NiPtBi2 in P-3m1, No. 164, (11-20) slab, 10.7 Å film
functional: r²SCAN
electron work function: 4.32 eV

FeNi5 in P4/mmm, No. 123, (110) slab, 10.4 Å film
functional: HSEsol
remark: doubtful: the run may have ended in a false, metastable or unconverged electronic or spin state
electron work function: 4.50 eV

PdNiCu2 in R-3m, No. 166, (11-20) slab, 5.2 Å film
functional: HSEsol
remark: doubtful
electron work function: 4.34 eV

Pd2AgGa, thin (110)-oriented layer, about 8 Å thick, with Cd for the outermost Ag
functional: GGA-PBEsol
electron work function: 4.53 eV

Ni3Bi2Te2, thin (001)-oriented layer, about 12 Å thick (on the ordered crystal's own axes), with As for the outermost Bi
functional: HISS
electron work function: 5.08 eV

MgAg5Ga6 in C2/m, No. 12, (010) slab, 8.8 Å film
functional: GGA-PBEsol
electron work function: 4.34 eV

V5Cr in P63/mmc, (10-10) surface, 12.8 Å film
functional: r²SCAN
electron work function: 4.25 eV

Pt7Ni2 in P-31m, No. 162, (11-20) slab, 4.7 Å film
functional: r²SCAN
electron work function: 5.61 eV

NiCuZnAl in F-43m, No. 216, (110) slab, 4.1 Å film
functional: GGA-PBEsol
electron work function: 4.50 eV

NbRu3Ni2Al4 in Amm2, (010) surface, 8.4 Å film
functional: HISS
electron work function: 4.93 eV

Pd3AuSn in C2/c, No. 15, (001) slab, 4.6 Å film
functional: HSE
electron work function: 4.96 eV

Ba2PdAu6Si in R-3m, No. 166, (10-10) slab, 7.6 Å film
functional: r²SCAN
electron work function: 4.03 eV

La4YSn3 in I4/mcm, No. 140, (101) slab, 11.1 Å film
functional: WC
electron work function: 2.53 eV

Ca4ZrPd5 in P4/mmm, No. 123, (101) slab, 10.1 Å film
functional: GGA-PBEsol
electron work function: 3.51 eV

BaPtGa in P4/nmm, No. 129, (100) slab, 9.3 Å film
functional: GGA-PBEsol
electron work function: 2.90 eV

ordered CrTeBr0.5I0.5, two-dimensional (2D) nanosheet
functional: r²SCAN
remark: doubtful
electron work function: 5.64 eV